DFT results

A sheet of 1T-CrTe$_{2}$ (layer count 1) was studied in LDA, where its density of states N(E) averaged over approximately E$_{F}$ ± 0.2 eV equals 0.636 states/eV per atom, its spin polarization around the Fermi energy equals 67.47 % and its largest atomic spin magnetic moment equals 3.190 Bohr magnetons.